Calculated properties

| crystal | symmetry | functional | result |
|---|---|---|---|
| tetragonal Ba2BiSb2 | #127 | r²SCAN+rVV10 | electric field gradient V_zz at Ba 5.64 ×10²¹ V/m²; asymmetry parameter η of the Ba EFG tensor 0.06; Ba quadrupolar coupling magnitude 32.2 MHz; Ba NQR frequency ν_NQR (highest line) 16.1 MHz; electric field gradient V_zz at Bi -111 ×10²¹ V/m²; asymmetry parameter η of the Bi EFG tensor 0.00 |
| monoclinic Ba2Ca3Pd2 | #12 | r2SCAN | electric field gradient V_zz at Ba -5.61 ×10²¹ V/m²; asymmetry parameter η of the Ba EFG tensor 0.45; Ba quadrupolar coupling magnitude 32.0 MHz; Ba NQR frequency ν_NQR (highest line) 16.5 MHz; electric field gradient V_zz at Pd 4.60 ×10²¹ V/m²; asymmetry parameter η of the Pd EFG tensor 0.88 |
| Sr2Rh3Ir | R-3m | r2SCAN | electric field gradient V_zz at Sr 1.01 ×10²¹ V/m²; asymmetry parameter η of the Sr EFG tensor 0.00; Sr quadrupolar coupling magnitude 7.43 MHz; Sr NQR frequency ν_NQR (highest line) 1.24 MHz; electric field gradient V_zz at Rh -4.04 ×10²¹ V/m²; asymmetry parameter η of the Rh EFG tensor 0.26 |
| tetragonal BiCrGeO6 | #102 | r²SCAN+U | electric field gradient V_zz at Bi -12.8 ×10²¹ V/m²; asymmetry parameter η of the Bi EFG tensor 0.80; Bi quadrupolar coupling magnitude 131 MHz; Bi NQR frequency ν_NQR (highest line) 20.6 MHz; electric field gradient V_zz at Cr 0.99 ×10²¹ V/m²; asymmetry parameter η of the Cr EFG tensor 0.10 |